DFT results

| Compound | Space group | System | Theory | Remark | Result |
|---|---|---|---|---|---|
| polar o-phase (Pca21) ZrO2 (010) film with 6 layers of metal ions and vacuum on both sides | - | polar axis along c, 1 H2O adsorbed on each surface per 27 Å² cell | r2SCAN+rVV10 | this method missed its lab check | E_surf (mean of both faces, relative to the crystal and free H2O at 0 K) 0.94 J/m²; adsorption energy per H2O relative to the bare film (negative if favorable) -1.935 eV |
| isolated GaN(110) slab of 10 cation planes built from the B1 (Fm-3m) phase | - | uncovered surfaces | LDA on r2SCAN+rVV10 geometries | not checked against measurements; it may have no barrier to the lower form; only metastable | E_surf (mean of both faces) 2.10 J/m²; energy relative to bulk wurtzite (P63mc) 1202.7 meV per cation; absolute vacuum-level difference between the two surfaces 0.00 eV |
| freestanding Hf0.5Zr0.5O2 membrane with (101) faces and 4 cation layers, derived from the tetragonal P42/nmc polymorph | - | hkl relative to a 3.6 Å × 3.6 Å × 5.2 Å cell, alternating Hf and Zr cation planes, unpassivated | PBEsol on r2SCAN+rVV10 geometries | not checked against measurements | E_surf (mean of both faces) 1.21 J/m²; energy measured from that of the bulk P21/c monoclinic structure 533.6 meV per cation; bulk energy difference ΔE, parent phase minus monoclinic (P21/c) phase 106.6 meV per cation; absolute vacuum-level difference between the two surfaces 0.02 eV |
| M-phase (P21/c) HfO2 (111) film with 5 layers of metal ions and vacuum on both sides | - | each face losing 1 O per 49 Å² and gaining 2 Cl for every O lost | LDA on r2SCAN+rVV10 geometries | not checked against measurements | E_surf (mean of both faces, relative to the crystal and free HCl and H2O at 0 K) 1.07 J/m²; energy with respect to the bulk monoclinic (P21/c) phase and isolated HCl and H2O molecules at 0 K 323.5 meV per cation; substitution energy per O replaced with 2 Cl, relative to the clean slab, with HCl as reactant and H2O as by-product (negative if exothermic) -1.751 eV; absolute vacuum-level difference between the two surfaces 0.00 eV |
| unsupported ultrathin film of alpha-phase Ga2O3 (corundum, R-3c) consisting of 6 cation layers parallel to (11-20) | - | indices based on a 5.0 × 5.0 × 13.4 Å unit cell, bare surfaces | r2SCAN+rVV10 | not checked against measurements | E_surf (mean of both faces) 1.91 J/m²; energy relative to the bulk β (C2/m) phase 382.4 meV per cation; energy of the crystal that it was cut from relative to the bulk β (C2/m) phase -1.3 meV per cation; absolute vacuum-level difference between the two surfaces 0.00 eV |
| W | Im-3m, #229 | (5 4 -1)-oriented surface, stepped surface with (110) terraces, unreconstructed | RPBE on rescaled PBEsol geometries | not checked against measurements | E_surf 3.27 J/m² |